Simulation summary

crystal  space group  system  functional  remark  E_vac − E_CBM [eV]  observed
epsilon-GaTe  P-6m2, no. 187  nanosheet, 2 layers  r2SCAN+D4  doubtful  3.90  -
TiO2  P6222, no. 180  (10-11) facet, 7.8 Å film  DFT-PBEsol  -  4.45  TiO2 (phase not stated): electron affinity 4.1 eV
MgHgSeTe  R3m, no. 160  (11-20) facet, 4.4 Å film  DFT-PBEsol  -  3.74  -
1T-SnSe2  P-3m1  sheet, 3 layers  PBE0@PBE  -  4.83  SnSe2 (P-3m1): electron affinity 5.18 eV (n-type)
NaLaO2  R-3m, no. 166  (11-20) facet, 7.3 Å film  DFT (LDA)  -  1.56  -
hexagonal CdSe  -  (10-10) facet, 11.2 Å film  hybrid DFT (HSE06)  -  4.15  CdSe (hexagonal, P63mc): electron affinity 4.95 eV
Sb6SSe4Te4  -  nanosheet  PBEsol+D3(BJ)  doubtful  4.42  -
Pb2TeS  R-3m  (11-20) surface, 8.7 Å film  DFT (r2SCAN)  -  3.40  -